Calculated properties

| formula | space group | system | theory | remark | CBM effective mass [mₑ] |
|---|---|---|---|---|---|
| GeSnS2Se2 | - | 2D slab, uniaxial strain of -2.4% parallel to the shortest primitive vector | r2SCAN | - | 0.38 |
| Ti2Ni2AlSb | R3m | - | LDA | - | 0.89 |
| B2Al5P2As5 | R3m | - | PBE+D3 | - | 0.13 |
| Cd3Ga2SnO8 | Cm | - | PBE | - | 0.13 |
| HgZnS2 | Cm | [010] axis strained uniaxially by -1.5% | r2SCAN | - | 0.11 |
| indium telluride chloride | P6_3mc | - | PBE+D3(BJ) | - | 0.44 |
| KLaZr2O6 | I-42m | +4.5% biaxial strain parallel to (100) | PBEsol | doubtful | 1.37 |
| InGaO3 | R32 | -1.5% biaxial strain in the (0001) plane | PBE+D3(BJ) | - | 0.17 |
| Sn3PtS8 | P-3m1 | in the unit cell of Sn3PtSe8 | rVV10 | doubtful | 0.54 |
| InGa3N4 | P3m1 | [0001] axis strained uniaxially by -1.6% | PBE | - | 0.10 |
| ScGaAlN3 | P3m1 | - | MS2 | - | 0.48 |
| W4S5Te3 | Cm | - | optB88-vdW | - | 0.53 |